First-principles data

CoTa3S6 in P6_322; r²SCAN; formation energy -1.16 eV per atom
La2YMgO5Cl in P21/c; r2SCAN+rVV10; formation energy -3.51 eV per atom
double perovskite La2MgMnO6; r2SCAN+U; formation energy -3.20 eV per atom
SnNb3O6 in P6_3/mcm, no spin; r²SCAN; formation energy -2.32 eV per atom
PrRhS3 in Pnma; r²SCAN; formation energy -1.40 eV per atom
α-silver antimony disulfide in C2/c; r2SCAN+rVV10; formation energy -0.26 eV per atom; vs measured: AgSbS2 (phase not stated): formation enthalpy -103 kJ/mol (298 K, EMF)
Li3Ta5V3Fe3Co5Si8 in R3m; r²SCAN; formation energy -0.43 eV per atom
NaCaSiTe3 in C2/m; r²SCAN; formation energy -1.02 eV per atom
Cu13O7 in P2/c; r2SCAN+U+rVV10; formation energy -0.57 eV per atom
Lu8Si4O19 in P1; r²SCAN; formation energy -3.52 eV per atom
CaPdIn2 in Cmcm; r²SCAN; formation energy -0.71 eV per atom
NiAl2S4 in P-3m1; r2SCAN+rVV10; formation energy -1.03 eV per atom
Ga3SiCN3 in Pm; r²SCAN; formation energy -0.59 eV per atom
Zr3Cd2B4 in P-3m1; r2SCAN+rVV10; formation energy -0.75 eV per atom
LaNiPb3 in Cmmm; r²SCAN; formation energy -0.34 eV per atom
SrBe2P2 in I4/mmm; HSE06; formation energy -0.81 eV per atom